{"compound": "CdP2", "space_group": "Pna21", "system": "Al substituting for Cd, 1 in 8", "method": "BEEF-vdW", "remark": "doubtful: it includes the strain energy of another functional's geometry", "substitution energy [eV]": 0.43}
{"compound": "CdHgMgTe3(010) slab", "space_group": "Cm", "system": "9.2 Å slab", "method": "HSE06", "ionization potential [eV]": 5.84}